Computed values

r2SCAN gives the neutral O vacancy (V_O) (4-fold site) in FeB2O4 (C2/c, no. 15) (28-atom cell) (remark: not the ground state) a net spin magnetisation per cell of 14 μB and a highest spin magnetic moment among all atomic sites of 3.462 μB.